First-principles data

Fe$_{5}$Al$_{3}$ (Cmmm), +0.75% axial strain in the [001] direction
functional: HSE
remark: doubtful: the cells may be in different spin or electronic states, so their differences needn't come from the stated change
net spin moment: 1.59 μ_B/atom

LaNiO3 (P4/mbm)
functional: r²SCAN
density of states within about 0.2 eV of the Fermi energy: 0.117 states/eV per atom
spin polarisation in the vicinity of the Fermi level: 99.40 %
largest local spin magnetic moment μ$_{spin}$: 1.012 μ_B

MgPbSnTe$_{3}$ (P3m1)
functional: r²SCAN
calculated bandgap energy: 0.30 eV

CaMgSn2O6 (Pmn21)
functional: rigid-ion Morse (force field)
minimum optical phonon frequency ω$_{min}$ at the Γ point (imaginary modes negative): 50.19 cm⁻¹